Simulation summary

At the HSE06 on r2SCAN geometries level, an O atom (bonded to 1 In, 1 Ga and 1 Zn at 1.87 to 2.11 Å) in amorphous InGaZnO4 cooled from the melt at 270 K/ps (pristine structure from quench run 5) (remark: such values missed their lab check; a learned potential made the glass) shows a quadrupole coupling C_Q of ¹⁷O of 6.51 MHz.